1. Sr3Al3NbSi2O14 (P321): r²SCAN0 calculated min. direct gap 6.96 eV, D_calc 4.11 g/cm^3, formation energy ΔEcp relative to the most competing phases -3 meV/atom